First-principles data

- OsAl (space group Pm-3m), V impurity, element-rich limits at μ<sub>i</sub> = μ<sub>i</sub>(pure element) or where a vacancy formation energy reaches zero, other compounds neglected: RPBE on r2SCAN geometries (remark: the same calculation in r2SCAN missed its lab check; this route is in doubt) Os-rich equilibrium activation enthalpy of diffusion via V_Os, with its most stable site as the zero of energy 4.90 eV, equilibrium activation energy Q for diffusion via Al vacancies in the Os-rich limit, measured from its lowest-energy site 6.40 eV, equilibrium activation energy Q for diffusion via Os vacancies in the Al-rich limit, measured from its lowest-energy site 2.73 eV, Al-rich equilibrium activation enthalpy of diffusion via V_Al, with its most stable site as the zero of energy 7.13 eV